CaScFe2Si2C (Cm) | r²SCAN | volume: 14.8 Å^3/atom
Rb2LiTiCl6 (C2/m) | r2SCAN+U+rVV10 | volume: 25.1 Å^3/atom
TlZnCrSe3 (P2_1/m) | r²SCAN | volume: 24.5 Å^3/atom
Rb3NaIrO6 (R-3c) | r²SCAN | volume: 17.5 Å^3/atom